DFT results

Within r²SCAN+rVV10, Sb incorporated on the Te sublattice (Sb_Te) in tetragonal Ti2CTe2 (space group I4/mmm) (1 in every 10 substituted) is found to have an energy of substitution of 0.95 eV.
Within r²SCAN, the (001) surface of SrHfO3 (space group Pnma) (8.6 Å film) is found to have a CBM depth below vacuum of 1.92 eV.
Within MACE-MPA-0+D3(BJ) (machine-learned potential), monoclinic CdBiO2Br (space group P2_1/m) is found to have a ΔEf of -1.36 eV/atom.
hexagonal Na3P(0001) surface (film thickness 13.3 Å) was studied in PBE+D3(BJ), where its IP equals 2.67 eV.
Within DFT-LDA, a sheet of trigonal HfSSe (space group P3m1) (4L) (remark: doubtful) is found to have a CBM depth below vacuum of 5.20 eV.
Within GGA-PBEsol, a sheet of BP is found to have an IP of 5.16 eV.
monoclinic Ti6CN5 (space group C2/m) was studied in GGA-PBEsol, where its bulk modulus B equals 295 GPa.
Within GGA-PBEsol, C14 ZrAl2(10-10) surface (space group P6_3/mmc) (film thickness 4.6 Å) is found to have a surface energy per unit area of 1.81 J m⁻².